DFT results

Calculations on TaNbWMo (P4mm, no. 99) with SevenNet-0 (machine-learned potential) yield a C44 of 33.33 GPa, a Poisson's ratio (Voigt–Reuss–Hill average) of 0.424, a vL (polycrystal) of 4.628 km/s, a vt (polycrystal) of 1.685 km/s and a ΘD (elastic) of 221.4 K.
With PET-OMAD-S (machine-learned potential), we obtain for ordered AlP0.8As0.2 (Imm2, no. 44) an enthalpy of formation of -0.54 eV/atom.
With r2SCAN+D4, we obtain for ordered Al0.5In0.5O (I4mm, no. 107) (remark: without LO-TO splitting) a highest optical phonon frequency at Γ of 643 cm⁻¹.
Calculations on Ni3InSn2 (P6/mmm, no. 191) (+3% biaxial strain in (0001), no Poisson relaxation) with DFT (r2SCAN) yield a nearest-neighbor distance averaged over all atoms of 2.647 angstrom, a shortest Sn–X distance (X in the first shell) of 2.633 angstrom and a longest Sn bond length in the first coordination shell of 2.633 angstrom.